## HfSeS, two-dimensional structure
DFT (PBEsol) results
unit-cell edge length a: 6.309 Å
b: 10.97 Å
mean nearest-neighbor separation: 2.565 Å
thickness excluding van der Waals radii: 3.205 Å
mean bond length at the Se site for 3-fold coordination: 2.659 Å

## CsSrBr3 (Pnma), (100) surface, 8.4 Å film
HSE06@PBE results
ionization potential: 7.40 eV

## Hf4C3N (Pm-3m), B substituting for C, 1 in 12
DFT (PBEsol) results
remark: doubtful: the k-mesh, or the interpolation on it, may be too coarse
density of states within about 0.4 eV of the Fermi energy: 0.193 states/eV per atom

## ordered Bi2Te0.5S1.5Se (P2/m, No. 10)
PBE+D3(BJ) results
ΔEf: -0.37 eV atom⁻¹

## Ge4SiC3(11-20) surface (P3m1, No. 156), 6.7 Å thick
DFT (PBE) results
surface formation energy: 0.74 J/m^2

## GeSiO4 (P21/c), (010) surface, 4.3 Å film
vdW-DF-cx results
remark: doubtful: it includes the strain energy of another functional's geometry
surface formation energy: 1.31 J/m^2

## CsRbO (I-4m2, No. 119), neutral missing Rb atom (V_Rb), -0.5% biaxial strain in the (001) plane, 24-atom supercell
DFT (PBEsol) results
net spin magnetic moment per cell: 1 Bohr magnetons
largest local spin magnetic moment μ_spin: 0.132 Bohr magnetons

## ordered InSe0.5S0.5 (R3m, No. 160), two-dimensional structure, 2 layers thick
r²SCAN+D3(BJ) results
calculated band gap: 1.64 eV

## Ta3Nb3As2P4 (Cm, No. 8)
r2SCAN meta-GGA results
remark: doubtful: it includes the strain energy of another functional's geometry
Nb3AsP2–Ta3AsP2 mixing energy (Cm endmembers as reference): -2.297 meV per atom

## TiMoN2 (P-6, No. 174)
DFT (PBE) results
unit-cell edge length a: 5.088 Å
unit-cell edge length c: 5.668 Å

## ordered InSe0.75S0.25 (Pm, No. 6), two-dimensional structure, 2 layers thick
r²SCAN+rVV10 results
remark: doubtful
ionization potential: 5.96 eV

## AuCu3Sn4(010) surface (C2/m, No. 12), 4.2 Å thick
WC results
remark: doubtful
density of states within about 0.2 eV of the Fermi energy: 0.353 states/eV per atom